Computed values

crystal & symmetry & case & method & result & experiment \\
\hline
diniobium pentoxide (Nb$_2$O$_5$) & #12 & uniaxial [100] strain of -0.8% & HSE06 & calculated electronic band gap 3.99 eV & Nb2O5 (phase not stated): band gap 3.4 eV (n-type) \\
Pd2InAl & P4/mmm & - & r²SCAN & intrinsic resistivity at 300 K 8.6 uOhm cm & - \\
Ru2Al7 & P-31m & - & GGA-PBEsol & average volume per atom 14.7 Å³/atom & - \\
YCd5 & F-43m & - & MACE-MPA-0 (machine-learned potential) & E$_f$ -0.09 eV per atom & - \\
3R-molybdenum(IV) selenide & #160 & uniaxial [1-100] strain of +1.5% & LDA & strain energy per atom 2.339 meV per atom; axial stress under uniaxial loading (tensile positive) 2.526 GPa & - \\
Zr$_2$Te$_3$SeCl$_4$ & #8 & - & PET-MAD-S 1.6 (machine-learned potential) & min. optical phonon freq. at Γ (imag. as negative) 44.00 1/cm & - \\
Sr$_2$Zn$_3$Al & #187 & - & LDA & electronic density of states near the Fermi level (within about 0.2 eV) 0.691 states/eV per atom & - \\
YNiCdSi$_2$ & #119 & - & LAK & average volume per atom 17.8 Å³/atom & - \\